Neutral nitrogen at an interstitial site in trigonal IrMg3Pt2Y3 (space group P31m, no. 157) (supercell of 27 atoms) was studied in mBEEF, where its D(E) averaged from about 0.4 eV below to about 0.4 eV above E_F equals 0.545 states/eV per atom.
Within HSE06, the (110) surface of VGeO4 (space group I41md) (4.4 Å film) is found to have a computed band gap of 2.45 eV.
The (100) surface of PdTe5 (space group P2/m) (10.2 Å film) was studied in r2SCAN+SOC, where its work function equals 4.82 eV.
Within PBEsol, Y4Zn3Al (space group R-3m) is found to have a D(E) averaged from about 0.4 eV below to about 0.4 eV above E_F of 0.808 states/eV per atom, an arithmetic mean of the Voigt and Reuss shear moduli of 38.66 GPa, a VRH Young's modulus of 97.28 GPa, an elastic tensor component C11 of 128.0 GPa, an elastic tensor component C12 of 42.28 GPa and an elastic tensor component C13 of 30.35 GPa.
rhombohedral HgMnO3 (space group R-3, no. 148) was studied in LDA+U, where its largest local magnetic moment (spin contribution) equals 2.962 μB.
orthorhombic GeI3Tl (space group Pnma, no. 62) was studied in optPBE-vdW, where its computed largest gap near E_F equals 1.958 eV and its computed HOMO-LUMO gap equals 1.958 eV.
Within PET-MAD-S 1.6 (machine-learned potential), Ca2Al3 (space group Fdd2) is found to have a lowest zone-center optical phonon frequency (negative if imaginary) of 115.1 cm⁻¹.
Within sX-LDA, the (100) surface of CaAl2Te4 (space group I422) (12.0 Å film) is found to have an electron affinity (EA) of 4.09 eV.
Within r2SCAN+SOC, the (11-20) surface of rhombohedral HfP2Y (space group R-3m, no. 166) (thickness t = 7.6 Å) is found to have a work function of 3.65 eV.
A neutral Zr-on-Ba antisite (14-fold site) in Ba2ZrTiN4 (space group P4mm) (32-atom cell) was studied in HSE06, where its computed largest gap near E_F equals 1.676 eV and its computed HOMO-LUMO gap equals 0.000 eV.
Within r2SCAN, Mg3HfMn2N6 (space group C2/m) (remark: not the ground state) is found to have a mean atomic volume of 9.8 A^3/atom.
A lithium-on-palladium substitution (next to 4 Ag, 2 La and 6 Pd) in monoclinic Ag2LaPd5 (space group C2/m, no. 12) (sublattice concentration 1/20) was studied in PBEsol, where its D(E) averaged from about 0.4 eV below to about 0.4 eV above E_F equals 0.293 states/eV per atom.
Hf2Te3 (space group P21/m) was studied in PBEsol, where its computed band gap equals 0.00 eV.
Within r2SCAN, Cl substituting for B in PdNi2B (space group Cmcm) (1 in 6) is found to have an a-axis lattice constant of 3.078 Å, a unit-cell parameter b of 8.398 Å, a c-axis lattice parameter of 6.631 Å, an average distance from the dopant site to its 9 nearest neighbors of 2.371 Å and a volumetric strain based on volume per atom of 4.420 %.
Within PET-MAD-S 1.6 (machine-learned potential), Mg3SnSe4 (space group I-42m) is found to have an elastic tensor component C11 of 54.54 GPa, an elastic tensor component C12 of 38.39 GPa, an elastic tensor component C13 of 39.61 GPa, an elastic tensor component C33 of 46.06 GPa and an elastic tensor component C44 of -4.88 GPa.
The (11-20) surface of trigonal Cd2SSe (space group P3m1, no. 156) (thickness t = 6.3 Å) was studied in LDA, where its valence band maximum below the vacuum level equals 6.08 eV.
Within PBEsol+DMFT, the (11-20) surface of rhombohedral As2CrSc (space group R-3m, no. 166) (thickness t = 3.8 Å) is found to have a maximum long-time d-shell magnetic moment in the paramagnetic phase of 3.249 μB and a maximum short-time (τ = 0) d-shell moment of 3.541 μB.
trigonal Al6NiRh3 (space group P3m1, no. 156) was studied in r2SCAN, where its D(E) averaged from about 0.4 eV below to about 0.4 eV above E_F equals 0.449 states/eV per atom.
Within HSE03, a calcium-on-barium substitution in hexagonal BaKSb (space group P63/mmc, no. 194) (sublattice concentration 1/12) is found to have a computed largest gap near E_F of 0.699 eV and a computed HOMO-LUMO gap of 0.699 eV.
Sb substituting for Ge (next to 3 Si and 1 Sn) in SnSi5Ge6 (space group P2) (1 in 12) was studied in SCAN (remark: doubtful: it includes the strain energy of another functional's geometry), where its substitution energy equals 1.09 eV.
Within GAM, As substituting for S (5-fold site) in Y2S3 (space group Pnma) (4.17% As) is found to have a net spin magnetic moment per cell of 1 μB and a largest local magnetic moment (spin contribution) of 0.283 μB.
Within r2SCAN, a tin-on-lead substitution in cubic LiPbRhZr (space group F-43m, no. 216) (sublattice concentration 1/8) is found to have an a-axis lattice constant of 6.514 Å, an average distance from the dopant site to its 8 nearest neighbors of 2.791 Å and a volumetric strain based on volume per atom of -0.464 %.
A molybdenum-on-tungsten substitution in epsilon-CW2 (sublattice concentration 1/18) was studied in r2SCAN, where its substitution energy equals -0.24 eV.
Within HSE06, a (001)-oriented film of Ga2Ge4La3 (~8 Å thick, indexed on the ordered crystal's axes) is found to have a computed band gap of 0.00 eV.